Calculated properties

zinc oxide, complex of a silver dopant on a zinc site and a zinc vacancy defect, charge -2, spin 1/2, about Cs symmetry, nucleus: Zn with 4 O at 1.89 to 2.00 Å, 2.96 Å from the atom with the most spin, mean of 2 alike by HSE → eQV_zz/h (⁶⁷Zn) -16.4 MHz, EFG asymmetry (Vxx − Vyy)/Vzz 0.18, ∫(ρ↑ − ρ↓) dV over the atom's Voronoi cell 0.003 electrons, s contribution to the site's PAW-sphere spin magnetisation -0.001 electrons, atomic p spin population ρp (PAW sphere) -0.001 electrons, Nd↑ − Nd↓ in the atom's PAW sphere 0.003 electrons
gaseous HfEt(NMe2)3, name: tris(dimethylamido)(ethyl)hafnium by binary-encounter-Bethe (BEB) theory on G0W0 levels//ωB97X-D3(BJ) (remark: not checked against measurements) → total electron ionization (EI) cross-section maximum 38.2 Å², electron kinetic energy at the ionisation cross-section peak (E_peak) 71 eV
hydroxylated monoclinic HfO2(-111), with 2.3 terminal OH and 2.3 bridging OH per nm², band of the skeletal bend at Mo bonded to four F and three O (mixed with the Mo-F stretch of F bonded to Hf and Mo; skeletal bend at Hf bonded to two F and six O; one mode per cell) at the reacting site after the step O-MoF5* + H2O → O-MoF4(OH)* + HF (earlier: MoF6 binds at O-H and loses F as HF), 1.3 nm² cell by rev-vdW-DF2 (remark: such values missed their lab check in r2SCAN+rVV10; other bonds also changed, which the equation doesn't show; the product may have lower forms; less sure, as it couples to atoms that were held) → ω_harm 344 cm^-1
gaseous SnF(NH2)3, name: triamidofluorotin by binary-encounter-Bethe (BEB) theory on G0W0 levels//ωB97X-D3(BJ) (remark: not checked against measurements) → total electron-impact ionization cross section Q_ion(100 eV) 12.6 Å², total electron-impact ionization cross section Q_ion(200 eV) 10.3 Å², total electron-impact ionization cross section Q_ion(500 eV) 6.23 Å², total electron-impact ionization cross section Q_ion(1000 eV) 3.81 Å²
indium phosphide [F-43m], substitutional Cd on the In site at the P-core 90° Shockley partial, Burgers vector 1/6⟨112⟩, line along ⟨110⟩, glide plane (111), core structure: glide set, with the double-period reconstruction, one defect per 16.7 Å of line by r²SCAN (remark: this method missed its lab check in Si; includes the potential of a charged line, which depends on the cell) → binding energy to the dislocation in charge state -1 (positive = attractive) 0.59 eV
zinc-blende SiGe [F-43m], complex of a tin dopant on a germanium site and a silicon vacancy defect, an ordered alloy, charge -1, spin 1/2, about Cs symmetry, nucleus: Si with 4 Ge at 2.40 to 2.46 Å, 4.54 Å from the atom with the most spin by HSE (remark: sensitive to the k-mesh; the isotropic part lacks core polarization) → Fermi-contact hyperfine coupling a for silicon-29 5.75 MHz, A_dip(²⁹Si) (A∥ = A_iso + 2A_dip) 1.03 MHz
SiCl4* → SiCl3* + Cl* on C-precovered, Si-terminated Mo3Si(110) (8.9 C/nm²), 1.35 nm² cell by harmonic transition-state theory on rev-vdW-DF2 (remark: this method missed its lab check on clean surfaces' barriers; the surface itself rearranges; may include a further rebuilding of the surface; a lower path may have been missed) → log10 k_fwd (s⁻¹) at 200 °C 6.8, log10 k_fwd (s⁻¹) at 300 °C 7.7, log10 k_fwd (s⁻¹) at 400 °C 8.4, decadic logarithm of the reactive sticking coefficient at 300 °C in the absence of blocking by the layer -4.5
glassy As2Se3, reaction As-Se + HF → As-F + H-Se of one molecule with one As-Se bond, at one 2.41 Å bond picked as typical, with the attacked As bonded to 3 Se, and the leaving Se to 2 As at an angle of 94° to the bond by transition-state theory on r2SCAN+rVV10 (remark: not checked against measurements; a learned potential made the glass; the highest of 2 saddles; no tunnelling or back reaction) → log10 of the frequency factor in s⁻¹ at 900 °C, zero-point term included 12.5